Simulation summary

We ran r²SCAN+rVV10 on antipolar orthorhombic (Pbca) Hf0.5Zr0.5O2 with Ti on 12.5% of the cation sites (clamped to the polar phase's (111) plane at -2% biaxial strain, in its own lowest orientation, one quasi-random Hf14Zr14Ti4O64 cell) and found that its mean atomic charge of Ti from Bader analysis is 2.36 e, its mean atomic charge of Hf from Bader analysis is 2.72 e, its mean atomic charge of Zr from Bader analysis is 2.69 e and its mean atomic charge of O from Bader analysis is -1.33 e.